Calculated properties

Formula  Functional  Remark  Standard deviation of the lowest single-hop H2 migration barrier over void-adjacent sites in charge state 0 [eV]
interstitial H2 in a-InGaZnO4  HISS  a learned potential made the glass; not checked against measurements  0.38
(H2)_i in a-GaZnO (Ga:Zn = 2:1)  r²SCAN  a learned potential made the glass; not checked against measurements  0.38